1. trigonal BaMgAg2V2O8 in P-3: GGA-PBEsol bulk modulus K 92 GPa
2. tetragonal HfIr2Ga in I4/mmm: GGA-PBEsol bulk modulus K 239 GPa
3. Ti2AlSi in P4/mmm: N12 bulk modulus K 133 GPa
4. rhombohedral Sb2S2Te in R3m: rev-vdW-DF2 bulk modulus K 38 GPa
5. monoclinic AlAsSe3 in C2/m: r2SCAN+D3(BJ) bulk modulus K 22 GPa
6. tetragonal Ag2UO4 in I4/mmm: HSE06 hybrid DFT bulk modulus K 96 GPa
7. tetragonal CuSc2InN in P4/mmm: MACE-MPA-0 (machine-learned potential) bulk modulus K 84 GPa
8. hexagonal MnPd5 in P-62m: GGA-PBEsol (remark: not the ground state) bulk modulus K 184 GPa
9. cubic Zr2MoPt in Fm-3m: HSE06 hybrid DFT bulk modulus K 181 GPa
10. Ca2GeTe3 in P-3m1: GGA-PBEsol bulk modulus K 45 GPa
11. tetragonal CuAl2SbSe2 in I-4m2: GGA-PBEsol bulk modulus K 64 GPa
12. YCu2Sn in Fm-3m: HSE06 hybrid DFT bulk modulus K 91 GPa